Calculated properties

| compound | symmetry | case | method | result |
|---|---|---|---|---|
| TiFeSi | Pnma | neutral Fe-on-Si antisite, 24-atom cell | r²SCAN | average outward displacement of the defect's nearest neighbors -0.070 Å; largest host-atom relaxation distance 0.230 Å |
| In₃Al₂P₃Sb₂ | R3m, No. 160 | (11-20)-oriented surface, t_film = 8.4 Å | AM05 | valence band maximum below the vacuum level 4.84 eV |